Q: What does HSE06 with r2SCAN's spin-orbit shift give for Mo0.25W0.75S2 on WSeS?
A: The calculated energy gap of WSeS is 1.904 eV and the calculated energy gap of Mo0.25W0.75S2 is 2.048 eV.

Q: What does r2SCAN+rVV10 with HSE06 band edges give for cubic indium antimonide (100) deposited on tetragonal HgCdTe2 (001) [zincblende (100)] (remark: not checked against measurements)?
A: The VBM of InSb relative to HgCdTe2 is 0.21 eV and the CBM of InSb relative to HgCdTe2 is -0.13 eV.

Q: What does r²SCAN give for a scandium antimonide contact on α-Ga2O3 (0001)?
A: The interfacial energy is -3.22 J/m².

Q: What does r²SCAN give for a palladium contact on 4H-SiC (000-1)?
A: The interfacial energy is -0.43 J/m².

Task: estimate the r2SCAN+rVV10 result for orthorhombic dinickel germanide (001) on top of tetragonal InGaSb2 (112) [zincblende (110)].
Answer: minimum interfacial distance 2.36 Å and dipole potential step across the interface 0.49 eV

Task: estimate the r2SCAN+rVV10 result for L10 NbIr (101) on top of WC-type molybdenum phosphide (0001).
Answer: work of separation per unit area 5.24 J/m², minimum interfacial distance 2.58 Å and contact potential difference Φ(NbIr) − Φ(MoP) 0.25 eV

Q: What does r2SCAN with HSE06 band edges give for a pentaniobium trisilicide contact on silicon (111), with segregated Pt (remark: this method failed its lab check)?
A: The φBn is 0.75 eV and the φBp is 0.37 eV.

Task: estimate the r2SCAN+rVV10 result for trigonal lanthanum oxide (0001) on top of tetragonal silver gallium selenide (110).
Answer: work of separation per unit area 0.69 J/m², minimum interfacial distance 1.87 Å and dipole potential step across the interface -1.03 eV